Calculated properties

RbSbTe2 [R-3m], As at the Te position, 1 in 14 by r²SCAN -> unit-cell edge length a 4.459 Å, unit-cell parameter c 25.90 Å, ⟨d⟩ from the doped site to its 3 NNs 2.785 Å, volumetric strain based on volume per atom -1.521 %
TaMo3Ge4Si4 [Pm], Ga at the Si position (next to 3 Ge, 3 Mo, 2 Si and 2 Ta), 1 in 8 by r²SCAN -> unit-cell edge length a 6.265 Å, unit-cell edge length b 3.391 Å, unit-cell parameter c 8.625 Å, ⟨d⟩ from the doped site to its 10 NNs 2.763 Å, volumetric strain based on volume per atom 0.760 %